First-principles data

1. ScPdAs (P-62m): r2SCAN, quasi-harmonic to first order r2SCAN-calculated average linear thermal expansivity at room temperature 13.4 ppm/K, mean linear CTE (300–1000 K, r2SCAN) 13.9 ppm/K, mode-averaged Grüneisen parameter at room temperature calculated with the r²SCAN functional 2.22, thermal pressure coefficient αK_T at room temperature calculated with r²SCAN 5.07 MPa/K, linear thermal expansion coefficient along the a axis at room temperature (r2SCAN) 16.2 ppm/K, coefficient of thermal expansion α$_b$ in the b direction at room temperature calculated with r2SCAN 16.2 ppm/K
2. KNa5O3 (Imm2): HSE06 hybrid DFT formation energy per atom -1.1 eV/atom
3. SbSeBr (Pnma): r2SCAN+D4 volumetric mass density 5.29 g/cm³, decomposition energy (negative if stable) -34 meV per atom; vs experiment: density = 5.57 g/cm³ (298 K, X-ray)
4. BaAg$_2$Sb$_4$ (No. 70): r2SCAN meta-GGA volumetric mass density 6.20 g/cm³, decomposition energy (negative if stable) 92 meV per atom, atomisation energy per atom 2.88 eV/atom, electronic density of states at the Fermi level N(E$_F$) 0.08 per eV per atom
5. KCuHfSe3 (P21/m): r2SCAN+rVV10 average volume per atom 24 A^3/atom
6. CsNdO$_2$ (No. 194): r2SCAN+rVV10 (remark: 4f moments left out) magnetization M 0.0 μB/atom
7. inverse spinel CuFe$_2$O$_4$ (No. 74), double counting: following, kelvin: 600: PBEsol+DMFT at 600 K, paramagnetic PM-state E$_{gap}$ (DMFT) 3.0 eV, maximum persistent local moment μ$_{loc}$ (one Cartesian component, paramagnetic DMFT) 4.7 μB, maximum root-mean-square z component of the instantaneous local moment in DMFT 4.74 μB
8. EuBi$_2$O$_4$Br (No. 123): r2SCAN meta-GGA volumetric mass density 8.33 g/cm³, decomposition energy (negative if stable) -87 meV per atom, atomisation energy per atom 4.39 eV/atom